Simulation summary

Formula	Space group	Case	Theory	Remark	Result
carbon	Fd-3m, #227	Al on C's site at the 30° Shockley partial, Burgers vector 1/6⟨112⟩, line along ⟨110⟩, glide plane (111), core structure: glide set, with its core atoms paired along the line, one defect per 10.1 Å of line	DFT-r2SCAN	not checked against measurements	+1/0 charge-state transition energy at the dislocation core, referenced to the bulk valence band edge 0.18 eV; 0/-1 charge-state transition energy at the dislocation core, referenced to the bulk valence band edge 0.93 eV; charge transition level ε(0/-1) in the bulk, relative to the VBM 0.64 eV
silicon carbide	P63mc, #186	W on Si's site at the threading edge (a-type) dislocation, 4H polytype, Burgers vector 1/3⟨11-20⟩, line along [0001], glide plane (1-100), lowest core structure found, one defect per 10.1 Å of line	DFT-r2SCAN	not checked against measurements	+1/0 charge-state transition energy at the dislocation core, referenced to the bulk valence band edge 0.92 eV; 0/-1 charge-state transition energy at the dislocation core, referenced to the bulk valence band edge 1.27 eV; charge transition level ε(+2/+1) in the bulk, relative to the VBM 0.76 eV; charge transition level ε(+1/0) in the bulk, relative to the VBM 1.33 eV
AlP	F-43m	interstitial F at the P core of the 30° Shockley partial, Burgers vector 1/6⟨112⟩, line along ⟨110⟩, glide plane (111), core structure: glide set, with its core atoms paired along the line, one defect per 15.5 Å of line	DFT-r2SCAN	not checked against measurements	charge transition level ε(+1/-1) in the bulk, relative to the VBM 0.33 eV
AlN	P63mc	V on Al's site at the threading screw (c-type) dislocation, Burgers vector [0001], line along [0001], lowest core structure found, one defect per 10.0 Å of line	HSE06 on r2SCAN geometries	not checked against measurements	charge transition level ε(+2/+1) in the bulk, relative to the VBM 1.32 eV; charge transition level ε(+1/0) in the bulk, relative to the VBM 2.29 eV; charge transition level ε(0/-1) in the bulk, relative to the VBM 4.67 eV
BAs	F-43m	P on B's site at the As core of the 90° Shockley partial, Burgers vector 1/6⟨112⟩, line along ⟨110⟩, glide plane (111), core structure: glide set, with the double-period reconstruction, one defect per 13.5 Å of line	DFT-r2SCAN	not checked against measurements	charge transition level ε(+2/+1) in the bulk, relative to the VBM 0.65 eV; charge transition level ε(+1/0) in the bulk, relative to the VBM 1.06 eV